First-principles data

In$_4$Ga$_3$As$_4$Sb$_3$ (space group R3m, rhombohedral), under biaxial strain of -1% in the (0001) plane by MACE-MPA-0 (machine-learned potential) => energy relative to the unstrained structure 1.917 meV per atom, mean in-plane stress σ$_∥$ (positive = tensile) -1.047 GPa
Pd7In (space group I4/mmm), -4.5% uniaxial strain along [001] by GFN1-xTB (tight binding) => energy relative to the unstrained structure 5.619 meV per atom, axial stress under uniaxial loading (tensile positive) -1.998 GPa